PBEsol on HSE06 geometries run on tetragonal rutile SnO₂, Sn-site vanadium, charge 0, spin 1/2, about D2h symmetry, nucleus: V with 6 O at 1.95 to 1.97 Å, part of the defect and with the most spin (remark: transition-metal guests' couplings missed their lab check; the orbital term is left out, and may be large) finished: isotropic part of the ⁵¹V A tensor = -44.2 MHz, ⁵¹V anisotropic hyperfine coupling constant b (A∥ = A_iso + 2b) = -84.0 MHz
PBEsol on HSE06 geometries run on 4H-SiC, complex of Si-site As and Si-site vanadium, 4H polytype, charge 0, spin 1, on the hexagonal site of Si and the quasi-cubic site of Si, about Cs symmetry, nucleus: V with 4 C at 2.01 to 2.07 Å, part of the defect and with the most spin (remark: transition-metal guests' couplings missed their lab check; the orbital term is left out, and may be large) finished: isotropic part of the ⁵¹V A tensor = -62.4 MHz, ⁵¹V anisotropic hyperfine coupling constant b (A∥ = A_iso + 2b) = 14.3 MHz